First-principles data

AsSb3STe5 [R3m] / PBE+D3(BJ) / E_form: -0.12 eV per atom
Y3Sc4N7 [R-3m], R-3m order with 43% unlike pairs / PET-MAD-S 1.6 (machine-learned potential) / E_form: -2.07 eV per atom
RuCoGaAl [#99] / optB88-vdW (remark: doubtful: it includes the strain energy of another functional's geometry) / E_form: -0.40 eV per atom
Pb2AlNbO6 [Pmm2] / DFT (r2SCAN) / E_form: -2.40 eV per atom